Calculated properties

| crystal | symmetry | method | hyperbolic spectral bandwidth Δ(ħω) [eV] | avg. Im ε$_{inter}$ for λ from 800 to 2500 nm |
|---|---|---|---|---|
| Pt$_3$Ga$_2$Sn | P2$_1$/m, #11 | DFT-r2SCAN | 0.00 | 37 |
| Cu6InAl6 | Immm | DFT-r2SCAN | 0.00 | 56 |